[r²SCAN] hexagonal CrAs in #194: partial DOS of Cr 3d states at EF per eV and Cr atom = 0.48, partial DOS of As 4s states at EF per eV and As atom = 0.015, partial DOS of As 4p states at EF per eV and As atom = 0.13